Simulation summary

When PbCdI3(10-12) [P-31m] is calculated with r2SCAN+rVV10, the VBM depth below vacuum is 5.78 eV. When Be3ZnPo2Te2 [C2] is calculated with r2SCAN+rVV10, the ΔHf is -0.31 eV per atom. When interstitial H in K2AgSbCl6 [P21/c] is calculated with r2SCAN+rVV10, against HSE06's band edges, the donor level below the CBM is 1.57 eV, the acceptor level above the VBM is 1.18 eV and the ionization energy of the deepest defect level, measured from the nearer band edge is 1.18 eV. We ran r2SCAN+D4 on AgXeI [P4/nmm] and found that its computed band-gap energy is 2.62 eV. When Bi2ScReO8 [P-1] is calculated with r2SCAN, the volume is 15.1 Å3/atom. We ran r2SCAN on NpOsB4 [Cmmm] and found that its volume is 10.3 Å3/atom. When Al18Ga18N36 doped with calcium is calculated with VASP (PBE+U), the Et − Ev is 1.005 eV, the activation energy for hole capture is 0.128 eV, the base-10 logarithm of the hole capture coefficient is -6.78 cm³/s and the peak temperature in the DLTS spectrum is 457 K. When HfO2: monoclinic HfO2 with 1 C and 2 F added, structure 135f3d is calculated with our DFT code (PBEsol), the total energy change from the initial state is 0.54 eV. We ran r2SCAN on Rb3W2Co4As6 [I4/mmm] and found that its volume is 21.4 Å3/atom. We ran r2SCAN on Ra2ScGaO5 [P6_3/mmc] and found that its net magnetization is 0.00 μB per atom. When LaTeF [P4/nmm] is calculated with r2SCAN, the ΔHf is -3.02 eV per atom. We ran r2SCAN+rVV10 on RbI3 [Pnma] and found that its computed band-gap energy is 1.98 eV. We ran r2SCAN on LaNi2Th2N5 [Immm] and found that its net magnetization is 0.00 μB per atom. We ran r2SCAN on NdRhCuGe2 [Cmme] and found that its energy relative to competing phases is 23 meV per atom and its D(EF) is 0.36 per eV per atom. Measurements on BaSe (Fm-3m) find a formation enthalpy of -89 kcal/mol, or -1.93 eV/atom (298.15 K). When B1 BaSe is calculated with r2SCAN+rVV10, the ΔHf is -2.40 eV per atom. When Si(NH2)N(010) [Pca2_1] is calculated with r2SCAN+rVV10, the E_surf is 0.19 J m⁻². We ran our DFT code (r2SCAN) on WS2, doped with 10^20.7 cm⁻³ Nb, grown at 1100 °C with anion share 0.95 and found that its log10 of the hole concentration in cm⁻³ is 20.70, its acceptor ionization energy is 0.110 eV, its base-10 logarithm of the equilibrium solubility in cm⁻³ is 20.78 and its chemical-potential supersaturation is -0.0643 eV. We ran HSE06+D3 on litharge (PbO) and found that its net magnetization is 0.00 μB per atom. We ran r2SCAN+rVV10 on Na3TbICl5 [P3c1] and found that its ΔHf is -2.20 eV per atom. We ran r2SCAN+rVV10 on ThSnI6 [P-31c] and found that its computed band-gap energy is 2.75 eV. When W3ReSiAs5 [Cm] is calculated with r2SCAN, the net magnetization is 0.00 μB per atom. We ran VASP (PBEsol with hybrid band edges) on GaAs, doped with 10^18.16 cm⁻³ Be, grown at 600 °C with anion share 0.7 and found that its log10 of the hole concentration in cm⁻³ is 18.16, its acceptor ionization energy is 0.0202 eV, its log₁₀ of the concentration of compensating charges in cm⁻³ is 14.53 and its chemical-potential supersaturation is -0.589 eV. When YTc2(0001) [P6_3/mmc] is calculated with PBE, the work function is 2.74 eV. When LaNi2Si2(001) [I4/mmm] (ISPIN = 1) is calculated with r2SCAN, the E_surf is 1.51 J m⁻². When the Σ7(21-30) grain boundary in ruthenium with segregated hafnium is calculated with our DFT code (PBE), the energy change on solute segregation is -2.13 eV per solute, the solute embrittlement potency (EP) is -0.342 eV per solute, the segregation energy for the most loosely bound solute is -2.13 eV and the GB expansion is 0.911 Å. When 3R-AgCoO2 is calculated with r2SCAN+rVV10, the density ρ is 7.67 g/cm3, the energy relative to competing phases is -106 meV per atom and the atomisation energy per atom is 4.50 eV per atom. When MgGeS3 [Cc] is calculated with r2SCAN, the net magnetization is 0.00 μB per atom. Measurements on Hg3Te2Br2 (I213) find a band gap of 2.7 eV (cubic). We ran HSE06 on Hg3Te2Br2 [I2_13] and found that its computed minimum direct energy gap is 2.66 eV. When PbZrF6 [Cmme] is calculated with r2SCAN, the volume is 14.1 Å3/atom. When the (11-20) surface of NaPbI3 [P3m1] (atoms: as cut) is calculated with r2SCAN+rVV10, the semi-local DFT ionization potential (IP) is 5.50 eV and the electron affinity (semilocal DFT) is 3.80 eV. When Cd2SnF6 [P-31m] is calculated with r2SCAN+rVV10, the net magnetization is 0.00 μB per atom. When ThOSe [P4/nmm] is calculated with r2SCAN, the G-modulus is 64 GPa and the Young's modulus (Y) is 163 GPa.